Computed values

amorphous gallium-zinc oxide (1:1 Ga:Zn), O atom (neighbours Zn at 1.87 Å (which has 4 O), Zn at 2.01 Å (4 O), Zn at 2.01 Å (4 O), Zn at 2.08 Å (4 O)), quenched sample #8, defects: none, rearranged to lower energy, broadening: 1 eV, energy calibration: measured ZnO peak; LAK with a full core hole on r2SCAN geometries (remark: such values missed their lab check; a learned potential made the glass); oxygen K-edge XAS onset (0.25 Mb cross-section threshold) 531.88 eV; E_centroid (O K-edge XAS, 528–548 eV) 538.78 eV; energy of the 1st of 3 peaks in the oxygen K-edge X-ray absorption spectrum 534.9 eV; hν at the 2nd of 3 O K-edge absorption maxima 538.1 eV; O K-edge XAS peak energy E_peak (3rd of 3) 544.6 eV
low-density a-InGaZnO4 model with ρ = 4.75 g·cm⁻³, O atom (neighbours Zn at 1.98 Å (which has 4 O), Zn at 2.06 Å (5 O), In at 2.10 Å (5 O), In at 2.16 Å (5 O)), defect-free, melt-quenched sample 6, broadened by 1 eV, energy scale aligned to the experimental peak of ZnO; LAK with a full core hole on r2SCAN geometries (remark: such values missed their lab check; a learned potential made the glass); oxygen K-edge XAS onset (0.25 Mb cross-section threshold) 531.47 eV; E_centroid (O K-edge XAS, 528–548 eV) 538.76 eV; energy of the 1st of 3 peaks in the oxygen K-edge X-ray absorption spectrum 533.4 eV; hν at the 2nd of 3 O K-edge absorption maxima 537.1 eV; O K-edge XAS peak energy E_peak (3rd of 3) 542.3 eV
amorphous indium-zinc oxide (2:1 In:Zn), mean spectrum of 8 random O atoms, defect-free, melt-quenched sample 6, broadened by 1 eV, energy scale aligned to the experimental peak of ZnO; LAK with a full core hole on r2SCAN geometries (remark: such values missed their lab check; a learned potential made the glass); oxygen K-edge XAS onset (0.25 Mb cross-section threshold) 531.64 eV; E_centroid (O K-edge XAS, 528–548 eV) 538.29 eV; energy of the 1st of 2 peaks in the oxygen K-edge X-ray absorption spectrum 533.5 eV; hν at the 2nd of 2 O K-edge absorption maxima 537.4 eV
amorphous indium-zinc oxide (1:2 In:Zn), O atom (neighbours Zn at 1.93 Å (which has 5 O), Zn at 1.97 Å (4 O), Zn at 1.98 Å (4 O), Zn at 1.98 Å (4 O)), defect-free, melt-quenched sample 3, broadened by 1 eV, energy scale aligned to the experimental peak of ZnO; r2SCAN with half a core hole (remark: such values missed their lab check; a learned potential made the glass); oxygen K-edge XAS onset (0.25 Mb cross-section threshold) 531.92 eV; E_centroid (O K-edge XAS, 528–548 eV) 539.37 eV; energy of the 1st of 4 peaks in the oxygen K-edge X-ray absorption spectrum 537.0 eV; hν at the 2nd of 4 O K-edge absorption maxima 542.2 eV; O K-edge XAS peak energy E_peak (3rd of 4) 544.1 eV; energy of the 4th of 4 peaks in the oxygen K-edge X-ray absorption spectrum 546.2 eV
amorphous In-Ga-Zn oxide (In:Ga:Zn = 10:1:1), O atom (neighbours Zn at 1.86 Å (which has 4 O), In at 2.08 Å (6 O), In at 2.14 Å (4 O); 2.7 Å from the defect) at an O vacancy (charge 0; the missing O was bonded to 2 In, 1 Ga and 1 Zn; nearest metals In at 1.4 Å, Ga at 1.7 Å, In at 2.5 Å, Zn at 2.6 Å and In at 3.5 Å), 1 eV broadening, energy scale calibrated to ZnO's measured peak; LAK with a full core hole on r2SCAN geometries (remark: such values missed their lab check; a learned potential made the glass); oxygen K-edge XAS onset (0.25 Mb cross-section threshold) 531.37 eV; E_centroid (O K-edge XAS, 528–548 eV) 538.43 eV; energy of the 1st of 2 peaks in the oxygen K-edge X-ray absorption spectrum 533.0 eV; hν at the 2nd of 2 O K-edge absorption maxima 535.1 eV
amorphous phase of In-Ga-Zn-O with 2:3:1 cation stoichiometry, O atom (of a hydroxyl; neighbours Ga at 1.88 Å (which has 4 O), In at 2.15 Å (6 O); H at 0.988 Å; 0.99 Å from the defect) at interstitial H (charge +1; as a hydroxyl; nearest metals Ga at 2.4 Å, In at 2.5 Å, Ga at 2.5 Å, Ga at 2.8 Å and Ga at 3.0 Å), broadening = 1 eV, energy calibrated to expt. ZnO peak; LAK with a full core hole on r2SCAN geometries (remark: such values missed their lab check; a learned potential made the glass; includes a lasting rearrangement of the glass); oxygen K-edge XAS onset (0.25 Mb cross-section threshold) 533.87 eV; E_centroid (O K-edge XAS, 528–548 eV) 539.49 eV; position of the only O K-edge absorption peak 538.2 eV
amorphous In2O3, mean spectrum of 8 random O atoms, defect-free, quenched sample 6, 1 eV broadening, energy scale calibrated to ZnO's measured peak; LAK with a full core hole on r2SCAN geometries (remark: such values missed their lab check; a learned potential made the glass); oxygen K-edge XAS onset (0.25 Mb cross-section threshold) 531.71 eV; E_centroid (O K-edge XAS, 528–548 eV) 538.32 eV; energy of the 1st of 2 peaks in the oxygen K-edge X-ray absorption spectrum 533.5 eV; hν at the 2nd of 2 O K-edge absorption maxima 539.2 eV
amorphous indium-zinc oxide (1:3 In:Zn), O atom (neighbours Zn at 1.94 Å (which has 4 O), Zn at 1.96 Å (4 O), Zn at 2.01 Å (4 O), Zn at 2.01 Å (3 O); 2.4 Å from the defect) at an O vacancy (charge 0; the missing O was bonded to 2 In and 1 Zn; nearest metals Zn at 1.2 Å, In at 1.9 Å, In at 2.1 Å, Zn at 3.2 Å and Zn at 3.4 Å), broadening = 1 eV, energy calibrated to expt. ZnO peak; r2SCAN with a full core hole (remark: such values missed their lab check; a learned potential made the glass); oxygen K-edge XAS onset (0.25 Mb cross-section threshold) 531.99 eV; E_centroid (O K-edge XAS, 528–548 eV) 538.87 eV; energy of the 1st of 4 peaks in the oxygen K-edge X-ray absorption spectrum 534.5 eV; hν at the 2nd of 4 O K-edge absorption maxima 537.6 eV; O K-edge XAS peak energy E_peak (3rd of 4) 543.5 eV; energy of the 4th of 4 peaks in the oxygen K-edge X-ray absorption spectrum 546.5 eV
amorphous phase of In-Ga-Zn-O with 3:2:1 cation stoichiometry, O atom (neighbours Ga at 1.87 Å (which has 5 O), Zn at 2.02 Å (4 O), Zn at 2.03 Å (5 O), In at 2.20 Å (6 O)), defect-free, melt-quenched sample 1, broadened by 1 eV, energy scale aligned to the experimental peak of ZnO; LAK with a full core hole on r2SCAN geometries (remark: such values missed their lab check; a learned potential made the glass); oxygen K-edge XAS onset (0.25 Mb cross-section threshold) 532.41 eV; E_centroid (O K-edge XAS, 528–548 eV) 538.74 eV; energy of the 1st of 4 peaks in the oxygen K-edge X-ray absorption spectrum 534.3 eV; hν at the 2nd of 4 O K-edge absorption maxima 536.0 eV; O K-edge XAS peak energy E_peak (3rd of 4) 538.3 eV; energy of the 4th of 4 peaks in the oxygen K-edge X-ray absorption spectrum 544.2 eV
amorphous Ga-Zn oxide (Ga:Zn = 1:2), O atom (neighbours Zn at 1.91 Å (which has 4 O), Zn at 1.94 Å (4 O), Zn at 1.96 Å (4 O), Ga at 2.05 Å (4 O)), defect-free, quenched sample 7, 1 eV broadening, energy scale calibrated to ZnO's measured peak; r2SCAN with a full core hole (remark: such values missed their lab check; a learned potential made the glass); oxygen K-edge XAS onset (0.25 Mb cross-section threshold) 532.68 eV; E_centroid (O K-edge XAS, 528–548 eV) 538.67 eV; energy of the 1st of 2 peaks in the oxygen K-edge X-ray absorption spectrum 534.9 eV; hν at the 2nd of 2 O K-edge absorption maxima 543.1 eV
amorphous In-Ga oxide (In:Ga = 1:2), O atom (neighbours Ga at 1.85 Å (which has 4 O), Ga at 1.89 Å (5 O), In at 2.28 Å (6 O)), defect-free, quenched sample 1, 1 eV broadening, energy scale calibrated to ZnO's measured peak; r2SCAN with half a core hole (remark: such values missed their lab check; a learned potential made the glass); oxygen K-edge XAS onset (0.25 Mb cross-section threshold) 532.24 eV; E_centroid (O K-edge XAS, 528–548 eV) 538.91 eV; energy of the 1st of 3 peaks in the oxygen K-edge X-ray absorption spectrum 534.5 eV; hν at the 2nd of 3 O K-edge absorption maxima 538.5 eV; O K-edge XAS peak energy E_peak (3rd of 3) 541.2 eV
amorphous phase of In-Ga-Zn-O with 3:1:1 cation stoichiometry, O atom (neighbours Zn at 1.84 Å (which has 3 O), Zn at 1.89 Å (4 O), In at 2.07 Å (5 O); 2.65 Å from the defect) at an O vacancy (charge 0; the missing O was bonded to 3 In and 1 Zn; nearest metals In at 1.8 Å, In at 2.1 Å, Zn at 2.4 Å, In at 2.4 Å and Ga at 2.9 Å), broadening = 1 eV, energy calibrated to expt. ZnO peak; LAK with a full core hole on r2SCAN geometries (remark: such values missed their lab check; a learned potential made the glass); oxygen K-edge XAS onset (0.25 Mb cross-section threshold) 531.61 eV; E_centroid (O K-edge XAS, 528–548 eV) 538.58 eV; energy of the 1st of 3 peaks in the oxygen K-edge X-ray absorption spectrum 533.2 eV; hν at the 2nd of 3 O K-edge absorption maxima 534.9 eV; O K-edge XAS peak energy E_peak (3rd of 3) 546.6 eV